{"formula": "reactant complex of the gas-phase abstraction Rh(cod)Cp + CH3 → Rh(cyclo[CH2CH2CHCHCH2CHCHCH])Cp + CH4", "case": "doublet; cod: 1,5-cyclooctadiene", "xc": "ωB97X-D3(BJ)", "carbon–hydrogen distance for the bond that the reaction cleaves [Å]": 1.10, "Mayer bond index of the C-H bond that the reaction cleaves": 0.93, "C-H bond distance (bond that forms during the reaction) [Å]": 2.97, "C-H Mayer bond order (bond formed by the reaction)": 0.00}
{"formula": "the reactant complex of the gas-phase abstraction Ni(tmeda)Cl2 + CH3 → Ni(CH3N(CH3)CH2CHN(CH3)CH3)Cl2 + CH4", "case": "doublet; tmeda: tetramethylethylenediamine", "xc": "ωB97X-D3(BJ)", "remark": "spin-contaminated", "carbon–hydrogen distance for the bond that the reaction cleaves [Å]": 1.11, "Mayer bond index of the C-H bond that the reaction cleaves": 0.91, "C-H bond distance (bond that forms during the reaction) [Å]": 2.76, "C-H Mayer bond order (bond formed by the reaction)": 0.00}
{"formula": "the transition state of the gas-phase abstraction Ru(dmbd)(CO)3 + NH2 → Ru(CH3C(CH2)C(CH2)CH2)(CO)3 + NH3", "case": "doublet path; dmbd: 2,3-dimethylbutadiene", "xc": "ωB97X-D3(BJ)", "breaking carbon–hydrogen bond distance [Å]": 1.28, "bond order (Mayer) of the C–H bond undergoing cleavage": 0.59, "r_N–H (forming bond) [Å]": 1.31, "MBO of the forming N–H bond": 0.48}
{"formula": "the gas-phase abstraction AlH(CH3)2 + OH → AlH(CH2)(CH3) + H2O", "xc": "ωB97X-D3(BJ)", "r(C–H) of the reacting bond in the first reactant [Å]": 1.11, "Mayer bond order of the reacting C-H bond in the first reactant": 0.93, "atomic charge of Al in the first reactant from Hirshfeld population analysis [e]": 0.55, "Hirshfeld partial charge on C at the reaction center of the first reactant [e]": -0.32}
{"formula": "transition state of the gas-phase abstraction Si(CH3)3(N(CH3)2) + H → Si(CH2)(CH3)2(N(CH3)2) + H2", "case": "on the doublet potential energy surface", "xc": "ωB97X-D3(BJ)", "breaking carbon–hydrogen bond distance [Å]": 1.37, "bond order (Mayer) of the C–H bond undergoing cleavage": 0.45, "incipient H–H bond length [Å]": 0.94, "MBO of the forming H–H bond": 0.51}
{"formula": "gas-phase abstraction Cu(iPr-amd) + CH3 → Cu(CH3CH(CH3)NC(CH3)NC(CH3)CH3) + CH4", "case": "iPr-amd: N,N'-diisopropylacetamidinate", "xc": "ωB97X-D3(BJ)", "r(C–H) of the reacting bond in the first reactant [Å]": 1.11, "Mayer bond order of the reacting C-H bond in the first reactant": 0.90, "atomic charge of Cu in the first reactant from Hirshfeld population analysis [e]": 0.36, "Hirshfeld partial charge on C at the reaction center of the first reactant [e]": -0.01}
{"formula": "transition state of the gas-phase oxidative addition Rh(acac)(CO) + CH4 → RhH(acac)(CH3)(CO)", "case": "singlet path, step 2 of 2; acac: acetylacetonate", "xc": "ωB97X-D3(BJ)", "carbon–hydrogen distance for the bond that the reaction cleaves [Å]": 1.65, "Mayer bond index of the C-H bond that the reaction cleaves": 0.24, "Rh-C bond distance (bond that forms during the reaction) [Å]": 2.08, "Rh-C Mayer bond order (bond formed by the reaction)": 0.86, "Rh-H bond distance (bond that forms during the reaction) [Å]": 1.52, "Rh-H Mayer bond order (bond formed by the reaction)": 0.77}